Simulation summary

MnFeAuAl (space group F-43m) | MACE-MPA-0 (machine-learned potential) | formation enthalpy: -0.1 eV/atom
ScBP2 (space group C2/m) | SCAN (remark: doubtful: it includes the strain energy of another functional's geometry) | formation enthalpy: -0.6 eV/atom
AlGaN2 (space group P4/mmm) | DFT (PBEsol) | formation enthalpy: -0.7 eV/atom
orthorhombic NbW₂Mo (space group Pmmm, No. 47) | RPBE | formation enthalpy: -0.1 eV/atom
tetragonal Sc₃In₂N₅ (space group I4/mmm, No. 139) | RPBE | formation enthalpy: -0.8 eV/atom
Ti2TaNbB8 (space group Pmmm) | DFT (PBEsol) | formation enthalpy: -1.0 eV/atom
orthorhombic Al₅P₃As₂ (space group Imm2, No. 44) | PET-OMAD-S+D3(BJ) (machine-learned potential) | formation enthalpy: -0.4 eV/atom
orthorhombic Li₂FeSiO₄ (space group Amm2, No. 38) | DFT (PBEsol) | formation enthalpy: -2.2 eV/atom
trigonal W₃MoS₆Se₂ (space group P3m1, No. 156) | PBE+D3(BJ) | formation enthalpy: -0.9 eV/atom
AuNiSe2 (space group Amm2) | SevenNet-0 (machine-learned potential) | formation enthalpy: 0.0 eV/atom
rhombohedral FeNi (space group R3̄m, No. 166) | DFT (PBE) | formation enthalpy: 0.0 eV/atom
cubic TaGe (space group Fm3̄m, No. 225) | DFT (PBE) | formation enthalpy: 0.1 eV/atom
monoclinic HfZr₂TiN₄ (space group P2/m, No. 10) | WC (remark: doubtful: it includes the strain energy of another functional's geometry) | formation enthalpy: -2.2 eV/atom
Hf3Si3N8 (space group Imm2) | DFT-LDA | formation enthalpy: -1.4 eV/atom
trigonal InGaNAs (space group P3m1, No. 156) | vdW-DF (remark: doubtful: it includes the strain energy of another functional's geometry) | formation enthalpy: 0.0 eV/atom
Hf4CrN5 (space group I4/m) | MS2 (remark: doubtful: it includes the strain energy of another functional's geometry) | formation enthalpy: -1.6 eV/atom
tetragonal Pb₂ZrNbO₆ (space group P4/mmm, No. 123), P4/mmm starting geometry | rSCAN (remark: doubtful: it includes the strain energy of another functional's geometry) | formation enthalpy: -2.4 eV/atom
rhombohedral AgSbS₂ (space group R3̄m, No. 166) | MACE-MPA-0 (machine-learned potential) | formation enthalpy: -0.2 eV/atom [observed: AgSbS2 (phase not stated): formation enthalpy -0.267 eV/atom (298 K, EMF)]
CoNiSnSi (space group P4mm) | PET-OMat-S (machine-learned potential) | formation enthalpy: -0.1 eV/atom
hexagonal KSnAs (space group P6₃mc, No. 186) | PET-OMAD-S+D3(BJ) (machine-learned potential) | formation enthalpy: -0.4 eV/atom
YNb (space group R-3m) | PET-OMat-S (machine-learned potential) | formation enthalpy: 0.5 eV/atom
monoclinic Rb₄VSbO₅ (space group Cm, No. 8) | PBE+U | formation enthalpy: -1.9 eV/atom
rhombohedral Rh₃Cu₃Al₂ (space group R3̄m, No. 166) | revPBE (remark: doubtful: it includes the strain energy of another functional's geometry) | formation enthalpy: -0.3 eV/atom
monoclinic Li₄VO₄F (space group Cc, No. 9) | PBE+U | formation enthalpy: -2.6 eV/atom